Computed values

crystal  symmetry  case  theory  remark  result
low-cristobalite SiO₂(101) (single-silanol coverage: 4.9 nm⁻²)  -  band of the O-H stretch of hydrogen-bonded OH bonded to Hf and Si (one mode per cell) at the reacting site before the step O-HfI3* + H → O-HfI2* + HI (earlier: HfI4 binds at O-H and loses I as HI), supercell cross-section 1.6 nm²  PBEsol  not checked against measurements; rough, from few k-points  infrared intensity per cell, sum of the two in-plane polarizations 900 km/mol
Si0.5Ge0.5(100)-(2×1), with one Cl on each dimer atom  -  one impact of a neutral 25 eV Ne atom, incident along the normal, aimed at a point 0.1 Å from the highest Si atom, on a line that passes 0.64 Å from Cl 1.9 Å above the top and 0.10 Å from Si at the top, slab at 0 K  r2SCAN+rVV10 on r2SCAN geometries  not checked against measurements; one trajectory, not a mean  E_final − E_initial (relaxed slab + outgoing species at rest vs. untouched slab + free projectile) 3.79 eV
a 3-atom Sb cluster on bare rutile TiO2(110)  -  unreacted with the surface  r2SCAN+rVV10  this method missed its lab check; depends on the slab's thickness  E_upright/heaped − E_flat 1.12 eV
3C-silicon carbide  -  Sc substituting for Si, 3C polytype, charge 0, spin 1/2, about C3v symmetry, nucleus: Sc with 4 C at 2.10 to 2.17 Å, part of the defect, 2.17 Å from the atom with the most spin  PBEsol on HSE06 geometries  not checked against measurements  C_Q(⁴⁵Sc) -11.9 MHz
GaAlAs2 (P-4m2) with Se on 1.56% of the As sites (3.4×10²⁰ cm⁻³)  -  ordered alloy, periodic array of neutral dopants, at the undoped r2SCAN lattice, no spin-orbit coupling  r²SCAN  not checked against measurements  calculated undoped host band gap 1.448 eV
niobium carbide (NbC)  Fm3̄m  N interstitial, most favorable position, N 1-fold coordinated by C  r²SCAN  -  net Bader charge of nitrogen -1.52 e; N Bader volume 8.3 Å^3
amorphous In-Ga-Zn oxide (In:Ga:Zn = 3:1:1)  -  O atom (bonded to 3 In and 1 Ga; to 2 In and 1 Ga without the defect; 3.04 Å from the defect) at an O vacancy holding one H (charge -1; as H on metal; the missing O was bonded to 2 In and 2 Zn; nearest metals Zn at 1.7 Å, Zn at 1.9 Å, In at 2.4 Å, Zn at 2.5 Å and Ga at 3.2 Å)  r²SCAN  not checked against measurements; a learned potential made the glass; it may ionize in a larger cell; metals trap two of the electrons, and in HSE06 such forms are almost never as stable as charge +1; includes a lasting rearrangement of the glass; without the cell's charged background, about 0.2 eV higher per unit of positive charge; with the core hole its sign may differ  initial-state O 1s binding energy relative to the average for oxygen in the defect-free film -0.12 eV; ΔE_B(O 1s, initial state) with respect to the same site in the defect-free cell 0.09 eV
WCl₅ adsorbed on Si-terminated tetragonal WSi₂(112) precovered with 3.2 N(CH₃)₂ per nm²  -  cell cross-section 1.24 nm^2  rev-vdW-DF2  -  net Bader charge of the adsorbate -1.19 e; change in surface work function after adsorption 1.07 eV; ω_max of the adsorbate (harmonic) 353 cm⁻¹